* Sb<sub>5</sub>Se<sub>5</sub>S<sub>2</sub> (C2/m, #12): r²SCAN+rVV10 abs. cross section per particle volume (small sphere in water, 400–700 nm) 9.6 μm²/μm³, abs. cross section per particle volume (small sphere in water, 700–1350 nm) 3.1 μm²/μm³
* V<sub>2</sub>O<sub>9</sub>Se<sub>2</sub> (P2<sub>1</sub>/c, #14): r2SCAN n(V 3d) per atom summed over filled states 2.9, occupied V 3d band center relative to the valence band maximum -3.27 eV, n(Se 4p) per atom summed over filled states 2.0, occupied Se 4p band center relative to the valence band maximum -4.69 eV, n(O 2p) per atom summed over filled states 4.7, occupied O 2p band center relative to the valence band maximum -2.57 eV
* Sc<sub>2</sub>BaP<sub>2</sub> (I4/mmm, #139): r²SCAN+rVV10 Sc–P nearest-neighbor distance 2.64 angstrom, Ba–P nearest-neighbor distance 3.57 angstrom
* Ga<sub>2</sub>Ni<sub>3</sub>Ca (P6/mmm, #191): r2SCAN bare intraband plasma frequency ħω_p 4.89 eV, smallest principal Drude plasma energy ħω_p 2.65 eV, lowest volume plasmon energy E<sub>p</sub> 14.77 eV, plasmonic figure of merit −ε′/ε″ at 633 nm 1.0, total solar absorptance of an opaque surface 36 %, VLT (10 nm film) 45 %
* Nb<sub>2</sub>CSe<sub>2</sub> (R-3m, #166): r²SCAN+rVV10 ⟨ε<sub>2</sub>^inter⟩ (800–2500 nm) 21
* NiCa<sub>2</sub>Si (Amm2, #38): HSE06 theoretical energy band gap 0.00 eV
* Ru<sub>2</sub>Cs<sub>4</sub>OCl<sub>10</sub> (Pbca, #61): r²SCAN+rVV10 shifted to the HSE06 gap theoretical absorption edge offset above E<sub>g</sub> 0.04 eV, E<sub>onset</sub> (direct absorption, α = 10/μm) 1.97 eV, absorption coefficient at 589 nm from direct transitions 96 per μm, η<sub>max</sub> of an ideal 0.5 μm thick solar cell (direct transitions only) 22.5 %
* Ti3Rh2Pd3 (P-62m): r2SCAN Ti 3d partial density of states at the Fermi level per eV per Ti atom 1.39, Rh 4d partial density of states at the Fermi level per eV per Rh atom 0.29, Pd 4d partial density of states at the Fermi level per eV per Pd atom 0.27